Simulation summary

Crystal  Case  Theory  Remark  Shortest bond length O-Al [Å]  Longest bond length O-Al [Å]  Bond length O-Hf (to the adsorbate) [Å]
hydroxylated α-Al2O3(0001), with 15.3 bridging OH per nm²  surface O atom (bonded to 2 Al, and to Hf of the adsorbate; level with the adsorbate-free surface's top heavy atom; one of 2 alike) beside the adsorbed product of the step O-H* + O-Hf(OH)3* → (O)2Hf(OH)2* + H2O (earlier: HfCl4 binds at O-H and loses Cl as HCl, then H2O replaces the grafted group's Cl with OH, releasing HCl (three times)), coverage 0.73 per nm²  r2SCAN+rVV10  the product may have lower forms  1.81  1.88  1.94